- DyAgSe2 (dysprosium silver selenide) (space group P212121), (001) surface, top layer Se, then DyAg, Se and Se: DFT-r2SCAN γ_surf 0.52 J m-2
- D019 MoCo3, (10-11) surface, top layer MoCo, then 2 Co: DFT-r2SCAN γ_surf 3.03 J m-2
- CrN (chromium nitride) (space group P-6m2), (0001) surface, top layer half a layer of N, then Cr: DFT-r2SCAN γ_surf 2.50 J m-2
- CrO (chromium oxide) (space group Cccm), (111) surface, top layer O, then 2 Cr: r2SCAN+U γ_surf 1.30 J m-2
- UTeSe (space group Pnma), (100) surface, top layer Te, then Se: r2SCAN+rVV10 γ_surf 0.83 J m-2
- NaAlO2 (sodium aluminum oxide) (space group Pna21), (100) surface, top layer O, then NaAl: DFT-r2SCAN γ_surf 1.44 J m-2
- brownmillerite-type Ca2MnFeO5, (001) surface, top layer 2 O, then O: r2SCAN+U γ_surf 1.20 J m-2
- Nb2Ir2InSb (niobium iridium indium antimonide) (space group I-42d), (001) surface, top layer half a layer of Ir, then Nb2InSb: DFT-r2SCAN γ_surf 2.36 J m-2
- SnPO3F (space group P21/c), (121) surface, top layer 2 O, then O: r2SCAN+rVV10 γ_surf 0.45 J m-2
- Cs-I, (211) surface, top layer half a layer of Cs, then Cs: DFT-r2SCAN γ_surf 0.08 J m-2
- Bi6NbO12 (bismuth niobium oxide) (space group R-3), (21-34) surface, top layer 4 O, then Bi6NbO4: DFT-r2SCAN γ_surf 0.50 J m-2
- Ir-Ga compound IrGa3 (space group P42/mnm), (111) surface, top layer half a layer of Ga, then Ga: DFT-r2SCAN γ_surf 0.83 J m-2
- Sr3Al2As4 (strontium aluminum arsenide) (space group C2/c), (110) surface, top layer AlAs, then Sr: r2SCAN+rVV10 γ_surf 0.85 J m-2
- V2P (vanadium phosphide) (space group Pnma), (210) surface, top layer P, then V: DFT-r2SCAN γ_surf 1.87 J m-2
- HfTi2Pt4Sb4 (space group I-42m), (101) surface, ending in half a plane of Sb over Pt: DFT-r2SCAN γ_surf 1.41 J m-2
- EuCo2As2 (europium cobalt arsenide) (space group I4/mmm), (001) surface, top layer half a layer of Eu, then As: DFT-r2SCAN γ_surf 0.94 J m-2
- BaZnP2O7 (space group P-1), (001) surface, ending in BaO over 2 O: DFT-r2SCAN γ_surf 0.71 J m-2
- LiSbS2 (space group R-3), (13-44) surface, top layer 0.333333 Li (out of LiSbS2), then Li0.666667SbS2 (out of LiSbS2) and LiSbS2: DFT-r2SCAN γ_surf 0.28 J m-2
- NiSnF6 (nickel tin fluoride) (space group R-3), (10-11) surface, top layer half a layer of Ni, then F: r2SCAN+U γ_surf 0.81 J m-2
- alpha-Mn2GeO4, (110) surface, top layer 2 O, then GeO: r2SCAN+U γ_surf 1.34 J m-2
- WCoB (space group Pnma), (210) surface, ending in B over W: DFT-r2SCAN γ_surf 3.41 J m-2
- Ba-Zn compound Ba2Zn (space group I4/mmm), (101) surface, top layer Ba, then Zn: r2SCAN+rVV10 γ_surf 0.65 J m-2
- Ba2SnS4 (barium tin sulfide) (space group P21/c), (010) surface, top layer S, then S: r2SCAN+rVV10 γ_surf 0.45 J m-2
- Ti(CO3)2 (space group P21/c), (001) surface, top layer half a layer of O, then C, 2 O, Ti, 2 O, C and 2 O: DFT-r2SCAN γ_surf 0.55 J m-2
- η-AuSn4 (space group Ccce), (010) surface, ending in 2 Sn over Au: DFT-r2SCAN γ_surf 0.42 J m-2
- Mg-Pd-Ga compound Mg3PdGa3 (space group C2/m), (100) surface, top layer Mg, then Ga: DFT-r2SCAN γ_surf 0.99 J m-2
- hexagonal NbB2, (10-11) surface, top layer B, then Nb: DFT-r2SCAN γ_surf 1.81 J m-2
- NiIr (space group I41/amd), (112) surface, ending in NiIr over NiIr: DFT-r2SCAN γ_surf 2.36 J m-2
- ZrNb3O6 (zirconium niobium oxide) (space group R-3), (10-11) surface, top layer O, then O and ZrNb: DFT-r2SCAN γ_surf 1.00 J m-2
- SrRuO3 (strontium ruthenium oxide) (space group P21/m), (100) surface, top layer O, then Sr: DFT-r2SCAN γ_surf 1.03 J m-2
- AgAuP3 (silver gold phosphide) (space group C2/m), (111) surface, top layer half a layer of Ag, then P: DFT-r2SCAN γ_surf 0.59 J m-2
- lammerite (Cu3(AsO4)2), (010) surface, top layer 2 O, then Cu: DFT-r2SCAN γ_surf 0.55 J m-2